Task: estimate the hybrid DFT (HSE06) result for Ge on Zr's site next to a vacancy of O in monoclinic ZrO2 (P21/c) (charge +1, spin 1/2, on the O site with 3 Zr at a mean 2.09 Å, about C1 symmetry, nucleus: O with 3 Zr at 2.04 to 2.21 Å, 2.81 Å from the atom with the most spin) (remark: this charge is never the stable one).
Answer: oxygen-17 hyperfine interaction tensor eigenvalue closest to zero -24.2 MHz, intermediate-magnitude principal value of the ¹⁷O hyperfine tensor -24.3 MHz, largest-magnitude principal value of the ¹⁷O hyperfine tensor -48.1 MHz and core-polarization contribution to the ¹⁷O isotropic hyperfine coupling constant 6.17 MHz

Q: What does hybrid DFT (HSE06) give for Sc_Hf–H_i in monoclinic hafnium(IV) oxide (P21/c, No. 14) (charge +1, spin 1/2, about C1 symmetry, nucleus: O with 1 H at 1.84 Å, 2 Hf at 2.05 to 2.18 Å and 1 Sc at 2.11 Å, 2.69 Å from the atom with the most spin)?
A: The oxygen-17 hyperfine interaction tensor eigenvalue closest to zero is -2.05 MHz, the intermediate-magnitude principal value of the ¹⁷O hyperfine tensor is -2.55 MHz, the largest-magnitude principal value of the ¹⁷O hyperfine tensor is -38.9 MHz and the core-polarization contribution to the ¹⁷O isotropic hyperfine coupling constant is 10.3 MHz.